First-principles data

* orthorhombic CrFeO₄Zn [#74]: r2SCAN (remark: the magnetic order is undecided) net moment 0.29 μB per atom
* monoclinic MnO₁₀P₂Ti₂ [#14]: r2SCAN+U (remark: the magnetic order is undecided) net moment 0.33 μB per atom
* tetragonal Al₄Sb₂SnTe [#121]: HSE06+D3 net moment 0.00 μB per atom
* CdI2-type GeS₂: r2SCAN+rVV10 net moment 0.00 μB per atom
* cubic La₃MgO [#221]: r2SCAN+rVV10 net moment 0.00 μB per atom
* orthorhombic Fe₄Ni [#69]: r2SCAN net moment 2.29 μB per atom [measured: Fe0.8Ni0.2 (alloy): saturation moment per atom = 2.22 μB]
* orthorhombic AgSTl [#62]: r2SCAN+rVV10 net moment 0.00 μB per atom
* orthorhombic Al₅Mn₄Ru [#47]: r2SCAN net moment 0.00 μB per atom